Compound & Method & Remark & Segregation energy relative to the same defect in bulk TaN (negative = favourable) [eV] \\
\hline
diffusion of the N vacancy along the (11-21) twin boundary in WC-type TaN & PBEsol & not checked against measurements & -1.53 \\